First-principles data

r2SCAN+D3(BJ)-ATM run on C20H14N2 (space group P-1, no. 2), at 3 gigapascals finished: hole effective mass (harmonic mean over directions) = 2.490 m₀
LDA run on Ag2MgSiTe4 (space group I-42m, no. 121), uniaxial strain ε = -0.5% along [110] finished: hole effective mass (harmonic mean over directions) = 0.215 m₀
PBEsol run on In3AsS3 (space group Cm, no. 8) (remark: doubtful: the gap is so narrow that the bands may be inverted) finished: hole effective mass (harmonic mean over directions) = 0.624 m₀
PBEsol run on rocksalt BaO, applied [001]–[110] shear of +3% (remark: doubtful) finished: hole effective mass (harmonic mean over directions) = 0.980 m₀
r2SCAN run on InCdGaF6 (indium cadmium gallium fluoride) (space group P312, no. 149) finished: hole effective mass (harmonic mean over directions) = 1.409 m₀, median optical transition energy = 7.425 eV
HISS run on cubic NaTaO3 (space group Pm-3m) (remark: doubtful) finished: hole effective mass (harmonic mean over directions) = 1.425 m₀
AK13 run on AsOF (space group P21, no. 4), ε_biax = +1% in the (010) plane finished: hole effective mass (harmonic mean over directions) = 2.183 m₀
rev-vdW-DF2 run on h-BN, ε_biax = -4.5% in the (0001) plane (remark: doubtful) finished: hole effective mass (harmonic mean over directions) = 0.924 m₀
SOGGA run on C3I3As3 (space group R-3c, no. 167), at 3 gigapascals finished: hole effective mass (harmonic mean over directions) = 1.044 m₀
HISS run on GdY3Lu4O12 (gadolinium yttrium lutetium oxide) (space group Pm, no. 6) finished: hole effective mass (harmonic mean over directions) = 0.887 m₀, highest spin moment of any atom = 6.921 Bohr magnetons
rVV10 run on C18H10Cl2O2S2 (space group P-1), +0.75% uniaxial strain along [100] (remark: doubtful) finished: hole effective mass (harmonic mean over directions) = 4.845 m₀
rVV10 run on C8H4N2S2 (space group P21/c, no. 14), at 6 gigapascals finished: hole effective mass (harmonic mean over directions) = 1.734 m₀
r2SCAN run on SrGeF6 (space group R-3) (remark: doubtful) finished: hole effective mass (harmonic mean over directions) = 7.942 m₀
r2SCAN+rVV10 run on HfSi3C4 (space group P-43m, no. 215), ordering with Imm2 symmetry, 50% of pairs unlike finished: hole effective mass (harmonic mean over directions) = 0.779 m₀, median optical transition energy = 5.782 eV, relative energy vs. Amm2 ordering = -1.229 meV per atom
PBEsol run on ScNi2TaO6 (scandium nickel tantalum oxide) (space group R3, no. 146) (remark: doubtful) finished: hole effective mass (harmonic mean over directions) = 3.402 m₀
r2SCAN run on Mg5Pb2S4Se3 (space group R3m, no. 160) finished: hole effective mass (harmonic mean over directions) = 1.936 m₀
r2SCAN run on Sn2Pb4S3Te3 (space group P3m1, no. 156) finished: hole effective mass (harmonic mean over directions) = 0.153 m₀
r2SCAN+D3(BJ) run on C4H6O2 (space group P21/c), at 3 GPa finished: hole effective mass (harmonic mean over directions) = 3.308 m₀
PBEsol run on Al4ZnSb4S (space group R3m, no. 160) finished: hole effective mass (harmonic mean over directions) = 0.185 m₀
OFR2 run on TaCs4Sb3N8 (space group P-4, no. 81) finished: hole effective mass (harmonic mean over directions) = 1.196 m₀
HSE06 run on ZnMn2TiO6 (zinc manganese titanium oxide) (space group R3, no. 146), ε_biax = -0.75% in the (0001) plane finished: hole effective mass (harmonic mean over directions) = 3.170 m₀, highest spin moment of any atom = 4.309 Bohr magnetons, elastic strain energy = 1.476 meV per atom, mean biaxial stress (tension positive) = -3.060 GPa
HSE06+D3 run on Sc2Si4O11 (space group P-1, no. 2) (remark: doubtful) finished: hole effective mass (harmonic mean over directions) = 5.509 m₀
r2SCAN+D3(BJ)-ATM run on MgGeO3 (space group Pbca, no. 61), under biaxial strain of -2.25% in the (001) plane, other dimensions fixed finished: hole effective mass (harmonic mean over directions) = 6.084 m₀, elastic strain energy = 11.22 meV per atom, mean biaxial stress (tension positive) = -7.530 GPa
AM05 run on Na2GaH5 (space group P4/mmm) (remark: doubtful: the gap is so narrow that the bands may be inverted) finished: hole effective mass (harmonic mean over directions) = 0.754 m₀